Computed values

transition-state theory on r2SCAN+rVV10 predicts that the reaction MoO2Cl* + H2 → (MoO2Cl·H2)* (with its H-H bond parted) on amorphous WO3 with 4.1 OH per nm² (a model of tungsten's native oxide), carrying the product of O-H* + MoO2Cl2 → O-MoO2Cl* + HCl (1.46 nm² surface unit cell, gas-phase pressure of 10 Pa) (remark: not checked against measurements; a spin crossing wasn't calculated; one patch of a glass that a learned potential made; the path was followed in a higher electronic state; the precursor's own reaction is doubtful; with estimated vibrations) has a log10 of the pre-exponential factor for the reaction from the adsorbed state in s⁻¹ at 250 °C of 9.4 and a log10 of the surface reaction rate constant relative to the adsorbed state, k in s⁻¹, T = 250 °C of -6.8.
HSE06-D3(BJ)//r2SCAN+rVV10 with a CCSD(T) cluster correction gives the etch step (*O)2SiF2 + MeOH(g) → (*O)SiF2(OCH3) + *OH (MeOH breaking the Si-O back bond) on OH-terminated α-quartz SiO2(0001) (geminal silanols, 9.7 OH/nm²) (lateral cell size: 1.44 nm²) (remark: r2SCAN+rVV10 missed its lab check on barriers; a higher saddle may lie on the way) an energy barrier from the adsorbed reactants to the transition state of 1.50 eV, a transition-state energy minus the sum of the isolated reactant energies of 0.72 eV and an E_a (reverse) of 0.89 eV.
RPA+rSE@PBEsol//r2SCAN+rVV10 gives MeNH2 adsorbed on amorphous Al2O3 with 7.2 OH per nm² (undissociated, 0.90 molecules/nm²) (remark: not checked against measurements; one small patch, and a learned potential made the glass; the surface is metastable, as it has a lower form) an E_ads (negative for stable adsorption) of -1.43 eV.
HSE06 on r2SCAN geometries predicts that an O atom (bonded to 2 Ga and 1 Zn; 1.96 Å from the defect) at an O vacancy holding one H (charge +1; as H on metal; the missing O was bonded to 1 In, 2 Ga and 1 Zn; nearest metals Ga at 2.0 Å, Ga at 2.2 Å, Zn at 2.2 Å, In at 2.6 Å and Ga at 2.9 Å) in amorphous indium gallium zinc oxide with an atomic ratio of In:Ga:Zn = 2:3:1 (remark: such values missed their lab check; a learned potential made the glass; includes a lasting rearrangement of the glass; the sign means little, as η is near 1) has a C_Q (e²qQ/h) of ¹⁷O of 5.02 MHz.
r2SCAN-D4/SMD//B3LYP-D4 gives the aqueous cleavage of the Si-F bond of Si(OSiH3)2(OH)-F (a cluster model of fluorinated SiO2) by water (3 further explicit waters, in pure water, associative path) (remark: this method missed its lab check) a Gibbs free energy of the product complex relative to the separated reactants at 25 °C of 18.0 kJ mol⁻¹.
r2SCAN-D4//ωB97X-D3(BJ) gives the product complex of the gas-phase abstraction Ti(CH3)Cl3 + H → Ti(CH3)Cl2 + HCl (doublet) (remark: not checked against measurements) a H − H(separated reactants) at 298 K of -25.4 kJ mol⁻¹.
DFT (r2SCAN) predicts that Nb6 Zn7 in R-3m, No. 166 (cell and coordinates from the r²SCAN meta-GGA) has a specific Sharvin conductance, (0001) plane of 0.263 ×10¹⁵ S/m², a specific Sharvin conductance, (10-10) plane of 0.211 ×10¹⁵ S/m², a specific Sharvin conductance, (11-20) plane of 0.209 ×10¹⁵ S/m² and a specific Sharvin conductance, (10-11) plane of 0.216 ×10¹⁵ S/m².
ωB97M-V/SMD//B3LYP-D4 predicts that the fourth intermediate in the aqueous cleavage of the Ge-O bond of GeF3-OGe(OH)3 (a cluster model of GeO2) by HF (3 further explicit waters, etchant at 1 mol/L, associative path; at this point: adduct) has a WBI of the Ge–O bond to the leaving group of 0.32, an IAO charge on the central Ge atom of 1.85 e and an IAO partial charge of the leaving oxygen atom of -0.77 e.
B2GP-PLYP-D3(BJ)//ωB97X-D3(BJ) gives the gas-phase DI channel e⁻ + SiHFCl2 → 2e⁻ + SiHCl2⁺ + F (remark: not checked against measurements) a thermodynamic threshold (T = 0 K) of 14.34 eV.
DFT (r2SCAN) predicts that an O atom (bonded to 1 In, 1 Ga and 1 Zn; 1.62 Å from the defect) at interstitial H (charge -1; as a hydroxyl; nearest metals In at 2.6 Å, Zn at 2.6 Å, Ga at 2.7 Å, In at 2.7 Å and In at 2.7 Å) in amorphous InGaZnO4 (a-InGaZnO4) (remark: such values missed their lab check; a learned potential made the glass; metals trap two of the electrons, and in HSE06 such forms are almost never as stable as charge +1) has a C_Q (e²qQ/h) of ¹⁷O of 4.25 MHz and a quadrupole asymmetry parameter η of 0.55.
transition-state theory on optB88-vdW//r2SCAN+rVV10 gives tricarbonyl(trimethylenemethane)ruthenium adsorbed on a full inhibitor layer of butylphosphonic acid (bound by BuPO3H2 → PC4H10O3* + ½ H2; 5.9 per nm²), less one molecule per cell, on bare Mo(110) surface (1.54 nm² surface unit cell, gas-phase pressure of 10 Pa) (remark: not checked against measurements; the reference layer relaxed to a lower form; with estimated vibrations) a log10 of the equilibrium site occupancy (fraction of sites) by the intact molecule at 250 °C, neglecting reactions of -9.2.
HSE06 on r2SCAN+rVV10 geometries gives HfO2 in the polar orthorhombic Pca2_1 phase ((111) film, -3% biaxial strain, homogeneous switching with exchange of the polar and spacer layers) a theoretical E_gap (at the transition state) of 6.36 eV.
r2SCAN with HSE06 band edges predicts that a Sb_S center in zinc-blende ZnS (remark: a charge may not be stable; this method missed its lab check) has a highest stable charge state of 2 e.
r2SCAN+rVV10 gives the band of the wag of SiH2 bonded to two Si (mixed with the bend of SiH bonded to Cl and two Si; one mode per cell) at the reacting site before the step Cl* + H* → HCl(g) (with one atom from each of two neighbouring top atoms that aren't dimerised (SiH-Cl and SiH-H); each site atom also has an outer H) on otherwise H-covered Si(001)-2×1 (2.4 nm² cell) a harmonic vibrational wavenumber ν̃ of 656 cm⁻¹ and a harmonic vibrational frequency upon H-to-D isotopic substitution of 497 cm⁻¹.
scalar-relativistic r2SCAN predicts that the isolated neutral Se–Se diatomic system (spin-polarized (unrestricted), lowest state found) has a net number of unpaired electrons at 2 Å of 2.
RPBE//rev-vdW-DF2 predicts that the CH3O* adlayer on Sc–Si-terminated ScSi(010) (axis lengths c < a < b) (periodic surface cell of 1.16 square nanometres) (remark: not checked against measurements; the program warned about an electronic state) has an integral formation energy per adsorbate at 4.3 nm⁻² coverage, vs. CH4(g), H2O(g) and H2(g) of -0.10 eV, an integral formation energy per adsorbate at 6.0 nm⁻² coverage, vs. CH4(g), H2O(g) and H2(g) of -0.04 eV and an integral formation energy per adsorbate at 6.9 nm⁻² coverage, vs. CH4(g), H2O(g) and H2(g) of 0.06 eV.
RPBE//r2SCAN+rVV10 gives an inhibitor layer of thiophene (bound by thiophene → C4H4S*) on bare W(110) (1.48 nm² cell) (remark: r2SCAN+rVV10 missed its lab check on layers' densities and losses) a differential adsorption reaction energy per molecule, 0 → 0.7 molecules/nm² (negative = exothermic) of -2.60 eV, a differential adsorption reaction energy per molecule, 0.7 → 1.3 molecules/nm² (negative = exothermic) of -2.37 eV, a differential adsorption reaction energy per molecule, 1.3 → 2 molecules/nm² (negative = exothermic) of -2.48 eV, a differential adsorption reaction energy per molecule, 2 → 2.7 molecules/nm² (negative = exothermic) of -1.12 eV and a differential adsorption reaction energy per molecule, 2.7 → 3.4 molecules/nm² (negative = exothermic) of 0.89 eV.
r2SCAN+rVV10//rev-vdW-DF2 gives the reaction CCH2CH2CCCH2CHC* → CCH2CH2CCCHCHC* + H* on Ir(111) (remark: the same calculation in rev-vdW-DF2 missed its lab check) an E_a from the adsorbed reactant of 1.20 eV.
PBE0-D3(BJ) predicts that the gas-phase reaction Si(nPr)Cl3 + HF → Si(nPr)FCl2 + HCl (remark: not checked against measurements; the barrier from the reactants' complex may be much higher) has an apparent enthalpy barrier of the single step at 298 K, relative to infinitely separated reactants of 110.9 kJ mol⁻¹ and an entropy of activation at 298 K and 1 bar (elementary step, from separated reactants) of -146 J/(mol K).
ωB97X-D3(BJ) gives gaseous Ni(CO)3(N2) (name: tricarbonyl(dinitrogen)nickel) a Hirshfeld charge on Ni of -0.05 e, a Hirshfeld charge q(CO) of each carbonyl ligand of -0.01 e and a Hirshfeld charge on the dinitrogen ligand of 0.08 e.
transition-state theory on r2SCAN+rVV10 predicts that the reaction CH3* + H* → CH2* + H2(g) (elimination from an adsorbed fragment; the group's H leaves with the other site's H) at two bonded surface atoms (Ga-CH3 and N-H) on otherwise bare GaN(10-10) (1.32 nm² simulation cell) (remark: not checked against measurements) has a log₁₀ of the first-order rate constant for barrier crossing at 700 °C, in s⁻¹ of -9.2, a log₁₀ of the first-order rate constant for barrier crossing at 900 °C, in s⁻¹ of -5.3 and a log₁₀ of the first-order rate constant for barrier crossing at 1100 °C, in s⁻¹ of -2.6.
ωB97X-D3(BJ) gives the gas-phase reaction MoOF4 + SiH3OH → Mo(OSiH3)(OH)F4 (second reactant: a molecular model of a lone silanol, in its smallest model; surface modeled: silica) an entropy change of the reaction at 298 K and 1 bar of -161.4 J/(mol K) and a zero-point energy correction to the reaction enthalpy of 5.5 kJ mol⁻¹.
G0W0@r2SCAN + r2SCAN relaxation energies predicts that a Cl_i center in Cu2 O1 in Pn-3m, No. 224 (remark: a lower state may be missing; spin-orbit coupling matters here, and is left out; the carriers probably lie mostly on the host's atoms; not converged with the cell's size; not checked against measurements) has a (1-/0) thermodynamic transition level above the valence band edge of 0.79 eV.
PBE0-D3(BJ)//ωB97X-D3(BJ) gives ion-pair production in the gas phase (e + OsO2Cl2 → OsO2Cl⁺ + Cl⁻ + e) (remark: not checked against measurements) a thermodynamic threshold (T = 0 K) of 8.95 eV.
transition-state theory on rev-vdW-DF2//r2SCAN+rVV10 predicts that (cyclopentadienyl)tris(dimethylamido)hafnium adsorbed on a full inhibitor layer of benzotriazole (bound by benzotriazole + NH2* → C6H4N3* + NH3; 3.4 per nm²) on a-Si3N4 slab terminated by NH2 (4.3 nm⁻²) and NH (4.3 nm⁻²) (1.16 nm² periodic slab model) (remark: not checked against measurements; one patch of a glass that a learned potential made; the slab has a lower form; with estimated vibrations) has a log10[k_des,mol (s⁻¹)] at 150 °C of 12.4.
r2SCAN+rVV10 predicts that Nb on W's site in free-standing monolayer WSe2 (2H) under 4% biaxial tension (remark: such values missed their lab check) has a (0/1+) thermodynamic transition level above the valence band edge of -0.26 eV, a (0/1+) thermodynamic transition level below the conduction band edge of 1.38 eV, a position of the +1/0 defect transition level relative to E_vac of -5.67 eV, a (1-/0) thermodynamic transition level above the valence band edge of 0.46 eV, a (1-/0) thermodynamic transition level below the conduction band edge of 0.66 eV and a position of the 0/-1 defect transition level relative to E_vac of -4.95 eV.
harmonic transition-state theory on r2SCAN+rVV10//rev-vdW-DF2 gives ZnCl* + * → Zn* + Cl* on Co(0001), with * a surface site (remark: the same calculation in rev-vdW-DF2 missed its lab check on barriers; no saddle was found on the path) a log10 of the rate constant of the forward reaction in s⁻¹ at 200 °C of 10.5, a log10 of the rate constant of the forward reaction in s⁻¹ at 300 °C of 10.9, a log10 of the rate constant of the forward reaction in s⁻¹ at 400 °C of 11.3 and a log10 of the site-normalized backward rate constant in s⁻¹ at unit coverages, 300 °C of 8.9.
ωB97M-V/SMD//B3LYP-D4 with 12 explicit outer waters predicts that [CrF3(OH)(H2O)2]⁻(aq) (six-coordinate octahedral, total spin 3/2) has a total intrinsic atomic orbital (IAO) charge on the outer waters of -0.22 e.
scalar-relativistic r2SCAN gives an isolated pair of neutral Cr and Au atoms (lowest electronic state found, the interaction energy over the bare nuclei's repulsion) (remark: not checked against measurements) an interatomic screening function at 0.3 Å separation of 0.115, an interatomic screening function at 0.35 Å separation of 0.0893, an interatomic screening function at 0.4 Å separation of 0.0695, an interatomic screening function at 0.45 Å separation of 0.0549, an interatomic screening function at 0.5 Å separation of 0.0441 and an interatomic screening function at 0.6 Å separation of 0.0290.
rev-vdW-DF2//r2SCAN+rVV10 gives a rearranged form of fluorinated wurtzite ZnO(10-10), with F, after replacing 3.0 O per nm² by 2 F each (1.34 nm² cell) (remark: a rebuilt layer, which a real surface needn't reach) a vacuum potential energy step change from the unmodified surface, relative to the deep-slab potential of 0.12 eV.
r2SCAN+rVV10 predicts that the tetragonal (P42/nmc) phase of ZrO2 doped with Cd on 6.25% of cation sites, with 3.12% of the O sites vacant for charge compensation (stress-free, Zr30Cd2O62 SQS supercell, one configuration) (remark: this method missed its lab check) has a one third of the trace of the static dielectric tensor at fixed strain of 45.3, a lowest eigenvalue of the clamped static dielectric tensor of 22.1, an intermediate principal value of the clamped static dielectric tensor of 49.7 and a highest principal static k value at fixed strain of 64.0.
r2SCAN-D4//PBE0-D3(BJ) gives the gas-phase reaction V(iPr)Cl3 → VCl3 + iPr a bond dissociation enthalpy, ΔH_298 of 172.0 kJ mol⁻¹.